Computed values

crystal; symmetry; system; theory; result
Ti5VCrBi; Pmm2; -; DFT (PBEsol); "rigidity modulus 37 GPa; elastic modulus 101 GPa"
Zr5C4Sb; Pmma; no spin; DFT (r2SCAN); "crystallographic density D_x 5.92 g/cm3; E_coh 6.97 eV/atom; total density of states (TDOS) at E_F 0.333 per eV per atom"
Sr5MnO6; Pca21; -; hybrid DFT (HSE06); calculated E_gap 3.2 eV
Si2O3F2; P6mm; -; hybrid DFT (HSE06); calculated direct band gap 7.54 eV
triclinic Rb4Ti2NH2OF15; No. 1; -; hybrid DFT (HSE06); calculated E_gap 5.0 eV
orthorhombic Sb(BF4)F4; No. 63; -; hybrid DFT (HSE06); calculated direct band gap 7.03 eV
orthorhombic HBO2; No. 19; (001) slab; DFT (r2SCAN); surface formation energy 0.3 J m-2
monoclinic strontium titanium indium silicide SrTiInSi2; No. 11; -; DFT (r2SCAN); average volume per atom 22 Å3/atom
trigonal Nb33B6N14; No. 150; (01-11) slab; DFT (PBEsol); surface formation energy 3.0 J m-2
trigonal Si3BN5; No. 143; -; DFT (r2SCAN); "crystallographic density D_x 3.01 g/cm3; formation energy with respect to competing phases 64 meV atom⁻¹; E_coh 6.14 eV/atom"
orthorhombic PNF2; No. 36; -; r²SCAN+rVV10; "rigidity modulus 8 GPa; elastic modulus 21 GPa"
BaY2WTe6; P21/m; -; DFT (r2SCAN); average volume per atom 35 Å3/atom